Formula	Symmetry	System	Method	Remark	Zero phonon line (hole capture at charge +1) [eV]	Relaxation energy (hole capture at charge +1) [eV]	Mean phonon energy (hole capture at charge +1) [meV]	Classical barrier to nonradiative capture (hole capture at charge +1) [eV]	Emission peak if radiative (hole capture at charge +1) [eV]	Emission width at 300 K (hole capture at charge +1) [eV]
O6 Pb2 Ti1 Zr1	#160	Zn interstitial (Zn_i)	DFT-HSE06	a lower state may be missing; this method missed its lab check on levels	3.15	0.88	76	1.46	2.27	0.64